Q: What does MACE-MPA-0 (machine-learned potential) give for rhombohedral LiMnF3 [R-3c, No. 167] (remark: not the ground state)?
A: The energy difference ΔE with respect to the Pccn phase is 10.07 meV/atom.

Task: estimate the MACE-MPA-0 (machine-learned potential) result for tetragonal silicon dioxide [I41/amd, No. 141].
Answer: energy difference ΔE with respect to the Pccn phase 248.8 meV/atom